Calculated properties

Q: What does r2SCAN with the gap of HSE06, with independent particles give for double perovskite La2MgIrO6?
A: The thin-film extinction coefficient (k) at λ = 193 nm is 0.20 and the real part of the film's complex refractive index at 193 nm is 2.71.